Q: What does SevenNet-l3i5+D3(BJ) (machine-learned potential) give for trigonal In3GaSe3S in P3m1?
A: The lowest zone-center optical phonon frequency (negative if imaginary) is 17.28 cm-1.

Task: estimate the PET-OMat-S (machine-learned potential) result for orthorhombic Zr3MoN4 in Cmmm.
Answer: lowest zone-center optical phonon frequency (negative if imaginary) -74.71 cm-1

Task: estimate the DFT-PBE result for tetragonal InAlO3 in I4/mcm.
Answer: lowest zone-center optical phonon frequency (negative if imaginary) -262.0 cm-1

Task: estimate the SevenNet-0 (machine-learned potential) result for Zn6O4SeS in P-3m1.
Answer: lowest zone-center optical phonon frequency (negative if imaginary) 34.76 cm-1

Task: estimate the MACE-MPA-0 (machine-learned potential) result for LiYSeTe in P3m1.
Answer: lowest zone-center optical phonon frequency (negative if imaginary) 84.24 cm-1

Q: What does GFN1-xTB (tight binding) give for Al4P2AsSb in Pmm2?
A: The lowest zone-center optical phonon frequency (negative if imaginary) is 37.40 cm-1.

Q: What does PET-MAD-S 1.6 (machine-learned potential) give for Pb2SbVO6 in Amm2?
A: The lowest zone-center optical phonon frequency (negative if imaginary) is -30.79 cm-1.

Task: estimate the PBEsol+D3 result for trigonal CdHgSSe in P3m1 (+1.6% uniaxial strain along [0001]).
Answer: lowest zone-center optical phonon frequency (negative if imaginary) 24.92 cm-1